- beta-gallium oxide, iron–germanium complex (Fe$_{\mathrm{Ga}}$–Ge$_{\mathrm{Ga}}$), lowest-energy structure taken separately for each charge: HSE06 (remark: the supercell may bias an open shell's anisotropy; not checked against measurements) hydrostatic strain-induced shift in formation energy for charge state q = 0 at ΔV/V = -1.5% 64 meV, hydrostatic strain-induced shift in formation energy for charge state q = 0 at ΔV/V = +1.5% -66 meV, ΔE$_{form}$ (-2% biaxial strain, (001) plane, q = 0) 136 meV, ΔE$_{form}$ (+2% biaxial strain, (001) plane, q = 0) -160 meV, change in defect formation energy at -1% strain under uniaxial stress along [100], charge state 0 17 meV, change in defect formation energy at +1% strain under uniaxial stress along [100], charge state 0 -18 meV
- clean Ni(111) single-crystal surface, ordered monolayer of the thiol C11H24OS (R-SH → RS* + ½ H2, R = 11-hydroxyundecyl), surface density 4.81 molecules per nm², 1 in each cell: rev-vdW-DF2 (remark: this kind of calculation missed its lab check; such changes were mostly too negative) coating-induced work function change -2.65 eV
- gaseous Ge(NH2)4, name: tetraaminogermane: binary-encounter-Bethe (BEB) theory on Hartree-Fock orbitals with an ωB97M-V threshold (remark: this method missed its lab check) peak total electron-impact ionisation cross-section 13.4 Å²
- distorted, bare (100) slab of cubic TaN, N atom (bonded to 2 C and W, and to Ta of the surface; one of 2 alike) of intact adsorbed W(NtBu)2(NMe2)2, surface coverage 0.65 nm⁻²: RPBE ΔSCF on r²SCAN+rVV10 geometries (remark: its lab check passed, but had no case like this; the thin slab distorts; the surface is metastable, as it has a lower form; the slab is probably too thin, so it may be 0.4 eV off; at best metastable, as a reacted form is lower; a bond of the surface opens) N 1s binding energy (referenced to the Fermi level, calibrated to one measured line) 399.03 eV, binding energy offset of the nitrogen 1s photoemission peak from the substrate's own peak 0.58 eV